crystal; case; functional; remark; ¹⁷O isotropic hyperfine coupling constant [MHz]; A_dip(¹⁷O) (A∥ = A_iso + 2A_dip) [MHz]
zincite (ZnO); copper replacing zinc complexed with silicon replacing zinc, charge +2, spin 1/2, about C1 symmetry, nucleus: O with 1 Cu at 1.89 Å and 3 Zn at 1.95 to 2.03 Å, 1.89 Å from the atom with the most spin; r²SCAN on HSE06 geometries; in a test radical the isotropic part was over 25% off the all-electron value; -18.4; -14.1